Task: estimate the PBEsol+DMFT at 600 K with a fixed double counting, paramagnetic result for ThFe₅ intermetallic in P6/mmm, no. 191 (double counting: fixed, kelvin: 600).
Answer: band gap of the paramagnetic state from DMFT 0.0 eV, DMFT quasiparticle mass enhancement m*/mb 3.5, electronic specific heat coefficient γ per formula unit from dynamical mean-field theory 156.8 mJ/(mol K²), largest dynamically screened local magnetic moment along a single axis in the paramagnetic phase (DMFT) 1.6 μ_B and max. local √⟨m_z²⟩ (DMFT) 2.28 μ_B

Task: estimate the r2SCAN+rVV10 result for the potassium lithium antimonide KLi₂Sb in Pmmn, no. 59.
Answer: total magnetic moment per atom 0.00 μ_B/atom

Task: estimate the r2SCAN+rVV10 result for Zn₃P₂F₂ in P2, no. 3.
Answer: crystallographic density Dx 4.39 g/cm3, ΔE vs. competing phases 59 meV per atom and E_coh per atom 3.21 eV per atom

Task: estimate the r2SCAN result for Li3HgCd2Sb3 in I-4m2.
Answer: calculated VBM–CBM gap 0.20 eV

Q: What does r2SCAN give for CuZn₄PS₃ in R3m, no. 160?
A: The calculated VBM–CBM gap is 0.26 eV.

Q: What does r2SCAN give for PbBr₂O₄ in Fddd, no. 70 (remark: without LO-TO splitting)?
A: The ω_max(Γ) is 699 1/cm.

Q: What does r2SCAN, of the electrons alone give for the sodium thorium nitride NaTh₂N₃ in Immm, no. 71?
A: The birefringence is 0.152 and the optical index n is 2.627.

Q: What does PBEsol give for Y₂PtAu intermetallic in Fm-3m, no. 225?
A: The crystallographic density Dx is 11.04 g/cm3 and the density of states at the Fermi energy is 0.69 per eV per atom.